1. rhombohedral ReMo3 [R-3m]: DFT-PBEsol logarithmic mean energy of the phonons that couple 18.6 meV, London penetration depth without defects 35 nm, coherence length without defects 33 nm, spread of the superconducting gap over the Fermi surface 37 %, product of λ and the phonons' mean square energy 397 meV²